First-principles data

Al2CuNi (P4/mmm, #123)
functional: PBE
E_f: -0.44 eV/atom

Al4AsB4N4Sb3 (P-6m2, #187)
functional: PBE+D3(BJ)
E_f: 0.23 eV/atom

Mo3Se8Ta (Cm, #8), isolated sheet, 1 layer thick
functional: r²SCAN+D3(BJ)
E_f: -0.69 eV/atom

WMo2SnTe8 (Pm), sheet, 1 layer
functional: LDA
remark: doubtful: it includes the strain energy of another functional's geometry
E_f: 0.00 eV/atom